DFT results

Crystal & Space group & Case & Theory & Result \\
\hline
Au$_{6}$Al & R-3 & at 5 gigapascals & DFT-r2SCAN & lattice constant a 11.83 angstrom; cell parameter along the c axis 2.903 angstrom; density 17.11 g cm⁻³; avg. NN distance r$_{NN}$ 2.609 angstrom \\
CuNi2AuIn2 & Cmmm & -1.5% uniaxial strain along [001] & DFT-r2SCAN & lattice constant a 5.366 angstrom; lattice parameter b 8.771 angstrom; cell parameter along the c axis 4.316 angstrom; density 9.933 g cm⁻³; avg. NN distance r$_{NN}$ 2.582 angstrom; d$_{min}$(Au–first shell) 2.570 angstrom \\
YGe$_{3}$ & Cmcm & at 6 gigapascals & DFT-r2SCAN & lattice constant a 3.921 angstrom; lattice parameter b 20.61 angstrom; cell parameter along the c axis 3.834 angstrom; density 6.578 g cm⁻³; avg. NN distance r$_{NN}$ 2.563 angstrom; d$_{min}$(Y–first shell) 2.894 angstrom \\
Y$_{6}$ScInN$_{8}$ & P2/m & uniaxial strain ∥ [100]: +1.6% & DFT-r2SCAN & lattice constant a 6.023 angstrom; lattice parameter b 3.402 angstrom; cell parameter along the c axis 11.20 angstrom; density 5.910 g cm⁻³; avg. NN distance r$_{NN}$ 2.392 angstrom; d$_{min}$(Sc–first shell) 2.328 angstrom \\
In$_{2}$AlGaSe$_{6}$ & R3m & uniaxial strain ∥ [11-20]: +1.5% & r²SCAN+D3(BJ) & lattice constant a 3.918 angstrom; cell parameter along the c axis 57.15 angstrom; density 5.196 g cm⁻³; avg. NN distance r$_{NN}$ 2.487 angstrom; d$_{min}$(Ga–first shell) 2.342 angstrom; longest Ga–X distance (X = first-shell neighbor) 2.501 angstrom \\
PdNiSn$_{2}$ & P4mm & - & DFT-r2SCAN & lattice constant a 3.660 angstrom; cell parameter along the c axis 5.367 angstrom; density 9.299 g cm⁻³; avg. NN distance r$_{NN}$ 2.635 angstrom; d$_{min}$(Ni–first shell) 2.673 angstrom; longest Ni–X distance (X = first-shell neighbor) 2.715 angstrom \\
Rb$_{2}$NaNF$_{6}$ & Fm-3m & - & DFT-HSE06 & lattice constant a 8.294 angstrom; density 3.748 g cm⁻³; avg. NN distance r$_{NN}$ 2.087 angstrom \\
Ag$_{2}$CuInS$_{4}$ & C2 & - & DFT-r2SCAN & lattice constant a 8.040 angstrom; lattice parameter b 10.86 angstrom; cell parameter along the c axis 5.684 angstrom; density 4.941 g cm⁻³; avg. NN distance r$_{NN}$ 2.342 angstrom \\
CsNaOsO4 & I-4 & +2% uniaxial strain along [001] & DFT-HSE06 & lattice constant a 6.398 angstrom; cell parameter along the c axis 8.278 angstrom; density 4.019 g cm⁻³; avg. NN distance r$_{NN}$ 2.069 angstrom; d$_{min}$(O–first shell) 1.779 angstrom; longest O–X distance (X = first-shell neighbor) 1.779 angstrom \\
Al4GaN4As & I-4m2 & +3% uniaxial strain along [001] & DFT-r2SCAN & lattice constant a 3.234 angstrom; cell parameter along the c axis 24.08 angstrom; density 4.069 g cm⁻³; avg. NN distance r$_{NN}$ 1.974 angstrom; d$_{min}$(As–first shell) 2.374 angstrom; longest As–X distance (X = first-shell neighbor) 2.374 angstrom \\
Ca$_{10}$N$_{4}$SeS$_{3}$ & P1 & - & DFT-HSE06 & lattice constant a 6.958 angstrom; lattice parameter b 6.998 angstrom; cell parameter along the c axis 8.871 angstrom; density 2.779 g cm⁻³; avg. NN distance r$_{NN}$ 2.481 angstrom \\
La$_{4}$SnPbO$_{10}$ & P2/m & uniaxial strain ∥ [010]: +4.5% & DFT-HSE06 & lattice constant a 6.496 angstrom; lattice parameter b 3.569 angstrom; cell parameter along the c axis 9.631 angstrom; density 7.745 g cm⁻³; avg. NN distance r$_{NN}$ 2.247 angstrom; d$_{min}$(Sn–first shell) 2.027 angstrom \\